δ-AuSn, (101̄0)-oriented surface, top layer Sn, then 2 Au
functional: DFT-r2SCAN
workfunction: 4.32 eV

CaSc₃(BO₃)₄ in #155, (011̄2)-oriented surface, top layer O, then 2 O
functional: DFT-r2SCAN
workfunction: 5.80 eV

YCr₄Al₈ in #139, (100)-oriented surface, top layer Al, then Al and 4 Cr
functional: DFT-r2SCAN
workfunction: 4.57 eV

MnRh₅Al₄ in #123, (001)-oriented surface, top layer Mn, then Rh
functional: DFT-r2SCAN
workfunction: 2.95 eV

BaTa₄O₆ in #123, (100)-oriented surface, top layer Ta₃O₃, then BaTaO₃
functional: DFT-r2SCAN
workfunction: 3.19 eV

HoRuSi in #62, (001)-oriented surface, top layer Ho, then Si
functional: DFT-r2SCAN
workfunction: 2.79 eV

Ni₃Cu in #187, (101̄1)-oriented surface, top layer Ni, then Ni and Ni
functional: DFT-r2SCAN
workfunction: 4.72 eV

Y5Ni2Bi in I4/mcm, (110) surface, ending in half a plane of Y over Y2Bi2
functional: DFT-r2SCAN
workfunction: 3.20 eV

TiBi₂ in #70, (001)-oriented surface, top layer half a plane of Bi, then Bi
functional: DFT-r2SCAN
workfunction: 4.53 eV

MnFe4B2P in I4/mcm, (110) surface, ending in half a plane of Fe over B
functional: DFT-r2SCAN
workfunction: 4.54 eV

LaZn₂GaAl in #44, (001)-oriented surface, top layer half a plane of La, then Zn
functional: DFT-r2SCAN
workfunction: 2.23 eV

ScPtAl in Pnma, (101) surface, ending in ScPt over Sc
functional: DFT-r2SCAN
workfunction: 3.65 eV

MoZn6 in Fm-3m, (110) surface, ending in half a plane of Zn over MoZn2
functional: DFT-r2SCAN
workfunction: 4.28 eV

NbMo₇ in #123, (001)-oriented surface, top layer NbMo, then 2 Mo
functional: DFT-r2SCAN
workfunction: 3.74 eV

Nb₇Co₆ mu phase, (0001)-oriented surface, top layer 3 Co, then Nb
functional: DFT-r2SCAN
workfunction: 4.59 eV

La₂PdPtZn₄ in #38, (102)-oriented surface, top layer half a plane of La, then La, Zn and Pt
functional: DFT-r2SCAN
workfunction: 2.58 eV